According to PBE, HfAl₂O₅ (space group Cmcm, #63) has a mean electron effective mass of 0.45 electron masses.
At the r2SCAN+D3(BJ) level, SnSiGe₂O₈ (space group C2, #5) shows a mean electron effective mass of 0.53 electron masses.